1. one Cd atom on free-standing pristine graphene: RPBE on r2SCAN+rVV10 geometries (remark: not checked against measurements) barrier to pass through the sheet from where it lands 12.71 eV
2. one Ca atom on free-standing pristine monolayer 1T-HfS2: RPBE on r2SCAN+rVV10 geometries (remark: not checked against measurements; may not be converged; assumes that the spin changes freely) barrier to pass through the sheet from where it lands 4.88 eV
3. Ta single atom on a free-standing 1H-WS₂ monolayer with a single O-for-S substitution in the top S layer: HSE06+rVV10 on r2SCAN+rVV10 geometries (remark: not checked against measurements; a trap on the path costs more to leave; from below, a trap on the path costs more to leave) barrier to pass through the sheet from where it lands (from above) 2.76 eV, barrier to pass through the sheet from where it lands (from below) 1.40 eV
4. In single atom on defective free-standing 1H-WSe₂ monolayer with a four-atom vacancy (1 W + 3 neighbouring Se) cut from the upper side: RPBE on r2SCAN+rVV10 geometries (remark: not checked against measurements; leaving the opening costs more) barrier to pass through the sheet from where it lands (from above) 0.71 eV, barrier to pass through the sheet from where it lands (from below) 0.66 eV, barrier to pass through the sheet from its deepest site 0.61 eV
5. one Y atom on defect-free freestanding single-layer 1T-PtS₂: r2SCAN+rVV10 (remark: not checked against measurements; a trap on the path costs more to leave) barrier to pass through the sheet from where it lands 1.54 eV
6. single W atom on freestanding pristine monolayer WSe₂ in the 1H phase: HSE06+rVV10 on r2SCAN+rVV10 geometries (remark: not checked against measurements; a trap on the path costs more to leave; assumes that the spin changes freely) barrier to pass through the sheet from where it lands 0.53 eV
7. Ir single atom on a free-standing 1H-WSe₂ monolayer with a single O-for-Se substitution in the top Se layer: HSE06+rVV10 on r2SCAN+rVV10 geometries (remark: not checked against measurements; the saddle is unconfirmed; a trap on the path costs more to leave; from below, a trap on the path costs more to leave) barrier to pass through the sheet from where it lands (from above) 1.09 eV, barrier to pass through the sheet from where it lands (from below) 1.47 eV
8. one vanadium atom on an unsupported 1T-phase SnS₂ monolayer with one sulfur vacancy on the upper side: HSE06+rVV10 on r2SCAN+rVV10 geometries (remark: not checked against measurements; a trap on the path costs more to leave; from below, a trap on the path costs more to leave; assumes that the spin changes freely) barrier to pass through the sheet from where it lands (from above) 0.44 eV, barrier to pass through the sheet from where it lands (from below) 1.16 eV
9. single Cr atom on freestanding monolayer h-BN with a tetravacancy (one B and its three nearest neighbours missing): r2SCAN+rVV10 (remark: not checked against measurements; the atom falls into the opening, which then holds it; leaving the opening costs more) barrier to pass through the sheet from where it lands 0.00 eV
10. one Cu adatom on free-standing graphene with a H-saturated four-atom hole (one C and its three neighbours removed), one H per each of 6 edge atoms: rev-vdW-DF2 on r2SCAN+rVV10 geometries (remark: not checked against measurements) barrier to pass through the sheet from where it lands 0.99 eV
11. Bi/1H-MoSe₂ free-standing monolayer with a four-Se vacancy cluster made of two adjacent empty columns (one Bi atom): HSE06+rVV10 on r2SCAN+rVV10 geometries (remark: not checked against measurements; leaving the opening costs more) barrier to pass through the sheet from where it lands 1.32 eV
12. Sb adatom on pristine freestanding monolayer h-BN: r2SCAN+rVV10 (remark: not checked against measurements; assumes that the spin changes freely) barrier to pass through the sheet from where it lands 9.95 eV
13. one Ga atom on free-standing monolayer 1H-MoS2 with two S vacancies, one in each face and as close as they can be: r2SCAN+rVV10 (remark: not checked against measurements) barrier to pass through the sheet from where it lands 2.93 eV
14. single Li atom on Se-deficient freestanding monolayer GaSe, one Se atom removed from the top surface: RPBE on r2SCAN+rVV10 geometries (remark: not checked against measurements) barrier to pass through the sheet from where it lands (from above) 0.93 eV, barrier to pass through the sheet from where it lands (from below) 1.07 eV
15. lone tantalum atom on a free-standing one-layer 1H-MoS₂ membrane with one vacant S column (two S atoms missing): RPBE on r2SCAN+rVV10 geometries (remark: not checked against measurements) barrier to pass through the sheet from where it lands 3.81 eV
16. single Hf atom on free-standing graphene with a six-atom vacancy (one ring removed) whose 6 edge atoms are each terminated by one H: RPBE on r2SCAN+rVV10 geometries (remark: not checked against measurements; a trap on the path costs more to leave) barrier to pass through the sheet from where it lands 0.81 eV